With DFT-PBEsol, we obtain for the (010) surface of FeB-type TiSi (space group Pnma) (3.6 Å film) an E$_{surf}$ of 2.2 J/m².
Calculations on the (110) surface of CuAlTe2 (space group I-42d) (10.8 Å film) with DFT-PBE yield an average nearest-neighbor distance ⟨d$_{NN}$⟩ of 2.581 Å, a vertical distance between the film's topmost and bottommost nuclei of 9.415 Å and a shortest interatomic distance of 2.521 Å.
Calculations on a (111) thin film of SrBi$_{3}$ (about 12 Å thick, with P for the outermost Bi) with PW91 (remark: doubtful) yield an electronic DOS in a window of about ±0.2 eV centered on the Fermi energy of 0.519 states/eV per atom.
With PBE0, we obtain for P substituting for O (site 2 of 4) in HfZrTi2O8 (space group Cmm2) (12.5% P) (remark: doubtful) a calculated largest energy gap near the Fermi level of 1.761 eV.